- hydroxylated α-cristobalite SiO$_2$(101) (single silanols, 4.9 OH/nm²), band of the Si-O stretch of OH bonded to Si (mixed with the motion of the slab's own bonds; one mode per cell) at the reacting site before the step O-HfCl3* + H2S → O-HfCl2(SH)* + HCl (earlier: HfCl4 binds at O-H and loses Cl as HCl), 1.6 nm² surface cell: GGA-PBEsol (remark: not checked against measurements; rough, from few k-points) infrared band strength per cell, summed over the two in-plane axes 37 km/mol